Calculated properties

With r²SCAN+rVV10, we obtain for monoclinic PoRb2Se4 (C2/m) a mh* along b of 0.34 m₀, an effective hole mass along a direction tilted 9° from the normal to the a–b plane of 0.70 m₀ and a hole effective mass mh* at 9° from [100] of 1.6 m₀. Calculations on cubic F6FrMn2 (Fd-3m) with HSE06 yield a calculated Eg of 0.00 eV.